{"compound": "LaNi₂Zn₅", "system": "(010)-oriented film, approximately 7 Å thick, indexed in the ordered unit cell, with Hg on the outermost Zn sites", "method": "r2SCAN meta-GGA", "work function [eV]": 3.94}
{"compound": "Y₄ZnAl", "system": "(101)-oriented film, ~10 Å thick, outermost Y replaced by Lu", "method": "MS-PBEl", "work function [eV]": 2.97}
{"compound": "Ir2Ni8Zn", "space_group": "C2/m", "system": "(100) surface, 12.2 Å film", "method": "optB88-vdW", "work function [eV]": 4.77}
{"compound": "SrCaPtAu", "space_group": "F4̄3m", "system": "(110) surface, 5.1 Å slab", "method": "HSE06 hybrid DFT", "remark": "doubtful", "work function [eV]": 2.44}
{"compound": "Ca₃Mg₂Zn₂", "system": "(100)-oriented film, approximately 11 Å thick, indexed in the ordered unit cell, with Al on the outermost Mg sites", "method": "DFT (PBEsol)", "work function [eV]": 3.45}
{"compound": "Rh₃NiAl₆", "space_group": "P3m1", "system": "(112̄0) surface, 6.2 Å slab", "method": "r2SCAN meta-GGA", "work function [eV]": 4.70}
{"compound": "ZrGa₂Al₃", "space_group": "C2/c", "system": "(001) surface, 3.9 Å slab", "method": "HSE06 hybrid DFT", "work function [eV]": 4.44}
{"compound": "TiNi₄", "space_group": "I4/m", "system": "(110) surface, 7.9 Å slab", "method": "WC", "work function [eV]": 4.23}
{"compound": "WFe₅Al₄", "space_group": "P4/mmm", "system": "(110) surface, 8.1 Å slab", "method": "r2SCAN meta-GGA", "work function [eV]": 4.51}
{"compound": "Ru₃Ir₂Ni", "space_group": "P3m1", "system": "(112̄0) surface, 6.7 Å slab", "method": "r2SCAN+rVV10", "work function [eV]": 4.71}
{"compound": "Sr4Zn", "space_group": "I4/m", "system": "(001) surface, 8.0 Å film", "method": "r2SCAN meta-GGA", "work function [eV]": 2.58}
{"compound": "CaLaSi₂", "system": "(001)-oriented film, thickness: approx. 13 Å, indexing: ordered cell", "method": "HSE06 hybrid DFT", "work function [eV]": 3.75}
{"compound": "U₂N₂Te", "space_group": "I4/mmm", "system": "(101) surface, 3.7 Å slab", "method": "DFT (PBEsol)", "work function [eV]": 2.51}
{"compound": "Pd₄AgO₈", "space_group": "C2/m", "system": "(110) surface, 5.2 Å slab", "method": "r2SCAN+rVV10", "work function [eV]": 6.27}
{"compound": "SrCaAu₂Zn₂", "space_group": "P3̄m1", "system": "(112̄0) surface, 6.8 Å slab", "method": "DFT-LDA", "work function [eV]": 2.75}
{"compound": "Ag₃Sn", "system": "(100)-oriented film, t_film ≈ 9 Å, surface ∥ parent {11-20}_hex, Pd replacing the outermost Ag", "method": "DFT (PBEsol)", "work function [eV]": 4.59}
{"compound": "RhNbO4", "space_group": "I41md", "system": "(100) surface, 10.1 Å film", "method": "mBEEF", "work function [eV]": 6.35}
{"compound": "Ba₃Ge₄", "space_group": "Immm", "system": "(100) surface, 10.6 Å slab", "method": "r2SCAN+SOC", "work function [eV]": 2.51}
{"compound": "Nb₂Ru", "space_group": "P3̄m1", "system": "(101̄0) surface, 15.6 Å slab", "method": "MS1", "work function [eV]": 3.82}
{"compound": "Zr₂PtGe", "system": "(010)-oriented film, thickness: approx. 8 Å, indexing: ordered cell", "method": "HISS", "work function [eV]": 3.86}
{"compound": "Mg₂YAg", "space_group": "F4̄3m", "system": "(110) surface, 5.0 Å slab", "method": "r2SCAN+D3(BJ)+SOC", "work function [eV]": 3.54}
{"compound": "SrCuMnSe₃", "space_group": "P2₁/m", "system": "(010) surface, 5.9 Å slab", "method": "r2SCAN meta-GGA", "work function [eV]": 4.26}
{"compound": "Mg₃Ir₂Ag", "system": "(110)-oriented film, approximately 11 Å thick, indexed in the ordered unit cell, with Pd on the outermost Ag sites", "method": "r2SCAN meta-GGA", "work function [eV]": 4.34}
{"compound": "MnFeS3", "space_group": "P21/m", "system": "(010) surface, 6.5 Å film", "method": "DFT (PBEsol)", "remark": "doubtful", "work function [eV]": 5.33}